hcp Cu, +1% equibiaxial strain in (0001) by GFN1-xTB (tight binding) -> softest optical mode frequency at q = 0 (negative if unstable) 67.62 cm^-1